DFT results

We ran DFT (r2SCAN) on CoNi5Zn4 (space group P4/mmm) and found that its magnetization M is 0.29 μB/atom.
When Mn2RhIr9 (space group P4/mmm) is calculated with DFT (r2SCAN), the magnetization M is 0.00 μB/atom.
When KBaNpO4 (space group I4mm) is calculated with DFT (r2SCAN), the magnetization M is 0.29 μB/atom.
We ran DFT (r2SCAN) on Cs2KRuOF5 (space group I4mm) and found that its magnetization M is 0.00 μB/atom.
We ran r²SCAN+U on KNpCl5 (space group C2/c) and found that its magnetization M is 0.00 μB/atom.
When HfTi2Mn9 (space group C2/m) is calculated with DFT (r2SCAN), the magnetization M is 0.00 μB/atom.
We ran r²SCAN+rVV10 on Cs3AcPu2Se6 (space group C2/m) and found that its magnetization M is 0.00 μB/atom.
We ran DFT (r2SCAN) on V12NiAl3 (space group Pmmm) and found that its magnetization M is 0.03 μB/atom.
When Ca4MnNb3N8 (space group R-3m) is calculated with DFT (r2SCAN), the magnetization M is 0.28 μB/atom.
When Ca2NiPoO6 (space group P21/c) is calculated with r²SCAN+U, the magnetization M is 0.00 μB/atom.
We ran DFT (r2SCAN) on KGd2CuS4 (space group Cmcm) and found that its magnetization M is 0.00 μB/atom.
We ran DFT (r2SCAN) on YNb3Fe8 (space group P3m1) and found that its magnetization M is 1.37 μB/atom.